Computed values

When La2CuIn2 (C2/m) is calculated with r²SCAN, the worst-axis ρ0λ is 34.7 ×10⁻¹⁶ Ω m².
We ran r²SCAN on W4Nb3Ta (Pmmm, #47) and found that its plasma frequency is 7.62 eV, its root mean square (RMS) electron velocity on the Fermi surface is 7.55 ×10⁵ m/s, its interconnect figure of merit ρλ is 7.15 ×10⁻¹⁶ Ω m², its lowest free-carrier plasma energy is 7.00 eV, its Drude plasma energy (maximum over directions) is 8.08 eV and its resistivity–mean free path product along the best axis is 6.32 ×10⁻¹⁶ Ω m².
We ran r²SCAN on Bi3In3Zr10 (P-62m, #189) and found that its Bi 6s PDOS per atom integrated over occupied states is 1.5, its mean energy of the filled bismuth 6s states measured from the Fermi level is -11.95 eV, its Bi 6p PDOS per atom integrated over occupied states is 3.5 and its mean energy of the filled bismuth 6p states measured from the Fermi level is -3.65 eV.
We ran r²SCAN on U3LaCs2O12 (R-3m, #166) and found that its magnetic moment per atom is 0.05 μB per atom.
We ran r2SCAN+U+rVV10 on Fe3K6Br14 (P1, #1) and found that its valence-band effective DOS at room temperature is 4e+20 cm⁻³, its VB1–VB2 splitting in the spin channel of the VBM is 0.84 eV and its absolute energy difference between the majority- and minority-spin VBMs is 0.77 eV.
We ran r²SCAN on Bi2Ni2TiMg (I-42d, #122) and found that its average volume per atom is 19.0 Å³ per atom.
We ran r²SCAN on Pt3LaS4 (Pm-3n, #223) and found that its average Bader volume of La is 18.8 Å³, its average Bader volume of Pt is 20.4 Å³ and its average Bader volume of S is 18.1 Å³.
We ran r2SCAN+U on FeMgK2Cl6 (C2/m, #12) and found that its average volume per atom is 24.1 Å³ per atom.